KPO3 (potassium metaphosphate) (#14), Ba incorporated on the K sublattice, reduced coordinates (0.31, 0.74, 0.9), position 4e; HSE06 hybrid DFT; (−1/+1) defect level above the top of the valence band: 5.48 eV; (−1/+1) defect level below the bottom of the conduction band: 1.56 eV
ScCuGe (#189), (11-21) face, top layer 2 Ge, then 2 Sc and, on the other side, top layer CuGe, then Sc; r2SCAN meta-GGA; mean specific surface energy: 1.48 J/m^2; tensile surface stress averaged over both faces and all in-plane directions: 0.9 N/m
Heusler Ni2ZrIn, (110) face, top layer Ni2ZrIn, then Ni2ZrIn; r2SCAN meta-GGA; WF: 4.03 eV
Rb2Mg5As4 (Cmcm), interstitial Rb, in the growth that favours it most; r2SCAN+rVV10 with HSE06 band edges; E_form (EF at midgap): 2.68 eV
Y1.875Sb0.125O3 (Ia-3), random alloy; r2SCAN meta-GGA; mixing enthalpy: 6.2 meV atom⁻¹; ΔH_mix/[x(1 − x)]: 0.266 eV per shared site; density ρ: 5.09 g/cm³; deviation from Vegard's law, (V − V_Vegard)/V_Vegard: -0.6 %
α-Al2O3 (R-3c), Zn on Al's site next to a vacancy of Al; HSE06 hybrid DFT (remark: Zn_Al–v_Al(+1) can rearrange into a lower defect; Zn_Al–v_Al can rearrange into a lower defect); net spin moment at charge +1: 5 Bohr magnetons
Tb3Si2S8I (#15), (110) face, top layer I, then Tb; r2SCAN meta-GGA (remark: 4f levels left out); calculated band gap at the surface: 2.39 eV
(NixMg1−x)2GeO4 (x = 0.625) (#227), disordered solid solution; r2SCAN+U; formation energy per atom: -1.99 eV per atom
24R-silicon carbide, Al incorporated on the Si sublattice, Wyckoff position 3a (0, 0, 0.71); r2SCAN with HSE06 band edges (remark: further charges may be stable); acceptor ionization energy (−1/0): 0.53 eV; (−1/0) defect level below the bottom of the conduction band: 2.08 eV; vs lab value: SiC (phase not stated): defect level above the valence band = 260 meV (for Al, acceptor)
Si2N2O (disilicon dinitride oxide) (#36), F incorporated on the O sublattice paired with a N vacancy; HSE06 hybrid DFT (remark: F_O–v_N(0) can rearrange into a lower defect; F_O–v_N can rearrange into a lower defect); net spin moment at charge 0: 0 Bohr magnetons
Ba3CrN3 (#176), Ba–Cr antisite pair, charge: 0; r2SCAN meta-GGA (remark: ends as another defect, in which an exchanged atom lies far from the site that it was given); antisite pair formation energy (nearby sites): 5.59 eV
SrLu2O4 (strontium lutetium oxide) (#62), Lu self-interstitial; r2SCAN with HSE06 band edges (remark: further charges may be stable); number of unpaired electrons in the +3 charge state: 0.00; number of unpaired electrons in the +1 charge state: 0.00; number of unpaired electrons in the 0 charge state: 1